## a shorted capacitor of tetragonal (P42/nmc) Hf0.5Zr0.5O2 (100) between Ir(110) electrodes, 8 cation planes thick, ordered alloy, clamped to the polar phase's lattice, pseudocubic indices, fourfold axis in the plane along the polar phase's long axis, fcc Ir strained to fit the film, abrupt single-domain model
r2SCAN+rVV10 results
remark: not checked against measurements
out-of-plane electric field in the film (magnitude): 0.0 MV/cm

## wurtzite-phase Al₀.₆₇Sc₀.₃₃N(0001) layer between two molybdenum (110) contacts held at the same potential, 8 cation planes thick, ordered alloy with zigzag chains of the rarer cation, bcc Mo strained to fit the film, abrupt single-domain model, with Nb in place of the metal of the electrode's first plane at its top interface, polarized away from the top interface
TASK on r2SCAN+rVV10 geometries results
remark: not checked against measurements
out-of-plane electric field in the film (negative if it opposes the polarization): 4.9 MV/cm

## (0001)-oriented wurtzite Al₀.₆₇Sc₀.₃₃N between short-circuited titanium-terminated TiN(111) electrodes, 8 cation planes thick, ordered alloy with zigzag chains of the rarer cation, rock-salt TiN strained to fit the film, abrupt single-domain model, with 1/3 H added for each outermost cation at its top interface, polarized away from the top interface
TASK on r2SCAN+rVV10 geometries results
remark: not checked against measurements; the electrode is strained by up to 5.6%
out-of-plane electric field in the film (negative if it opposes the polarization): 6.4 MV/cm

## metal-ferroelectric-metal stack of (001)-oriented P4mm BaTiO₃ and Pt(001) electrodes at zero bias, 17 cation planes, BaO-terminated, fcc Pt strained to the film, abrupt single-domain model, Ca in place of all the outermost cations at the top interface, polarized away from the top interface
LDA on r2SCAN+rVV10 geometries results
remark: not checked against measurements
out-of-plane electric field in the film (negative if it opposes the polarization): 0.4 MV/cm

## shorted capacitor of tetragonal (P42/nmc) Hf0.5Zr0.5O2 (100) between O-ended RuO2(100) electrodes, 8 cation planes thick, ordered alloy, clamped to the polar phase's lattice, pseudocubic indices, fourfold axis in the plane along the polar phase's long axis, rutile RuO2 strained to fit the film, abrupt single-domain model
TASK on r2SCAN+rVV10 geometries results
remark: not checked against measurements; an electrode reconstructed
out-of-plane electric field in the film (magnitude): 0.2 MV/cm

## a shorted capacitor of polar (Pca21) Hf0.5Zr0.5O2 (111) between Rh(111) electrodes, 6 cation planes thick, ordered alloy, fcc Rh strained to fit the film, abrupt single-domain model, polarization counted from cubic fluorite, with 1/2 F added for each outermost cation at its top interface, polarized away from the top interface
RPBE on r2SCAN+rVV10 geometries results
remark: not checked against measurements
out-of-plane electric field in the film (negative if it opposes the polarization): 0.6 MV/cm

## ferroelectric Pca2_1 Hf₀.₅Zr₀.₅O₂(001) film sandwiched between Ti-terminated TiN(111) electrodes under short-circuit conditions, ordered-alloy film of 8 cation layers, rocksalt TiN strained to the film lattice, monodomain with sharp interfaces, P relative to cubic fluorite, 1/6 O added per outermost cation at the top interface, P directed away from the top electrode
r2SCAN+rVV10 results
remark: not checked against measurements; the film became distorted at an interface
out-of-plane electric field in the film (negative if it opposes the polarization): -2.8 MV/cm

## a shorted capacitor of polar (Pca21) Hf0.5Zr0.5O2 (001) between RuAl(110) electrodes, 8 cation planes thick, ordered alloy, CsCl-type RuAl strained to fit the film, abrupt single-domain model, polarization counted from cubic fluorite, with 1 O added for each outermost cation at its top interface, polarized away from the top interface
r2SCAN+rVV10 results
remark: not checked against measurements; an electrode reconstructed
out-of-plane electric field in the film (negative if it opposes the polarization): 0.4 MV/cm

## polar o-phase (Pca21) Hf₀.₅Zr₀.₅O₂ (111) layer between two grounded Pt (111) contacts, 6 cation planes thick, ordered alloy, fcc Pt strained to fit the film, abrupt single-domain model, polarization counted from cubic fluorite, with W in place of all the outermost cations and 1 O added for each outermost cation at its top interface, polarized toward the top interface
TASK on r2SCAN+rVV10 geometries results
remark: not checked against measurements; an electrode reconstructed; the film became distorted at an interface
out-of-plane electric field in the film (negative if it opposes the polarization): -3.6 MV/cm

## a shorted capacitor of wurtzite AlN (0001) between Ti-ended TiN(111) electrodes, 8 cation planes thick, rock-salt TiN strained to fit the film, abrupt single-domain model, with 1 N added for each outermost cation at its top interface, polarized toward the top interface
LDA on r2SCAN+rVV10 geometries results
remark: not checked against measurements
out-of-plane electric field in the film (negative if it opposes the polarization): 4.9 MV/cm

## short-circuited Zr(0001)/wurtzite Zn₀.₆₇Mg₀.₃₃O(0001)/Zr(0001) capacitor, 8 cation layers thick, ordered alloy with zigzag minority-cation chains, hcp Zr strained to match the film, single domain
LDA on r2SCAN+rVV10 geometries results
remark: not checked against measurements; an interface reacted; carriers spilled into the film in r2SCAN+rVV10, so barriers and fields reflect a pinned band edge, not the interface
out-of-plane electric field in the film (negative if it opposes the polarization): 4.0 MV/cm

## a shorted capacitor of polar (Pca21) Hf0.5Zr0.5O2 (001) between W(110) electrodes, 8 cation planes thick, ordered alloy, at +1% biaxial strain, bcc W strained to fit the film, abrupt single-domain model, polarization counted from cubic fluorite
PBEsol on r2SCAN+rVV10 geometries results
remark: not checked against measurements
out-of-plane electric field in the film (negative if it opposes the polarization): 2.8 MV/cm

## ferroelectric Pca2_1 HfO₂(001) film sandwiched between N-terminated TaN(111) electrodes under short-circuit conditions, 8 cation layers thick, TaN (NaCl structure) strained to the film's in-plane lattice, single-domain state, abrupt interfaces, polarization zero at cubic fluorite
r2SCAN+rVV10 results
remark: not checked against measurements; an electrode reconstructed
out-of-plane electric field in the film (negative if it opposes the polarization): 11.7 MV/cm

## shorted metal-ferroelectric-metal structure of Pca2_1 Hf₀.₅Zr₀.₅O₂(001) with Mo(110) as top and bottom electrodes, 8 cation planes thick, ordered alloy, bcc Mo strained to fit the film, abrupt single-domain model, polarization counted from cubic fluorite, with Nb in place of all the outermost cations and 1/2 O added for each outermost cation at its top interface, polarized toward the top interface
TASK on r2SCAN+rVV10 geometries results
remark: not checked against measurements
out-of-plane electric field in the film (negative if it opposes the polarization): 1.1 MV/cm

## a shorted capacitor of polar (Pca21) ZrO2 (001) between NiO2-ended LaNiO3(001) electrodes, 8 cation planes thick, cubic perovskite LaNiO3 strained to fit the film, abrupt single-domain model, polarization counted from cubic fluorite
PBEsol on r2SCAN+rVV10 geometries results
remark: not checked against measurements; the electrode is strained by up to 5.7%; an electrode reconstructed; sensitive to spin; carriers spilled into the film in r2SCAN+rVV10, so barriers and fields reflect a pinned band edge, not the interface
out-of-plane electric field in the film (negative if it opposes the polarization): 0.1 MV/cm

## VN(001)/P4mm-BaTiO₃(001)/VN(001) capacitor under short-circuit boundary conditions, 16 cation planes thick, ending in TiO2 below and BaO above, rock-salt VN strained to fit the film, abrupt single-domain model, polarized away from the top interface
LDA on r2SCAN+rVV10 geometries results
remark: not checked against measurements; carriers spilled into the film in r2SCAN+rVV10, so barriers and fields reflect a pinned band edge, not the interface
out-of-plane electric field in the film (negative if it opposes the polarization): 1.1 MV/cm